Simulation summary

[r²SCAN+rVV10] Y₂O₄ [C2/m]: formation enthalpy = -3.30 eV/atom
[r²SCAN+rVV10] BiTl₃Te₃ [R3c]: formation enthalpy = -0.33 eV/atom
[r²SCAN+rVV10] In₆Te₂Se₇ [Cm]: formation enthalpy = -0.61 eV/atom
[r2SCAN] Pt₃CaAs [I4mm]: formation enthalpy = -0.78 eV/atom